| crystal | symmetry | theory | remark | SiSTe–SnSTe mixing energy (P21/c endmembers as reference) [meV per atom] |
|---|---|---|---|---|
| triclinic SnSi3S4Te4 | P1 | DFT-LDA | doubtful: it includes the strain energy of another functional's geometry | 1.060 |